First-principles data

* clean Mo(110) surface versus an a-SiO2 surface with 4.1 OH groups per nm², initial uptake of MoCl5 after the inhibitor p-toluidine (100 Pa; a layer with a one-molecule gap in each cell wherever it stays), precursor pressure at the surface 10 Pa: transition-state theory on r²SCAN+rVV10 (no better than guessing on published processes) (remark: this method missed its lab check on sticking probabilities; first steps on ideal surfaces, not a film's selectivity; one patch of a glass that a learned potential made; the slab has a lower form; this approach missed its lab check on selectivity; uptake on Mo(110) may be too high; uptake on SiO2 may be too low) log10(R_Mo(110)/R_SiO2) for uptake at 250 °C 1.0, log10(R_Mo(110)/R_SiO2) for uptake at 400 °C 1.8, log10(R_Mo(110)/R_SiO2) for uptake at 550 °C 2.2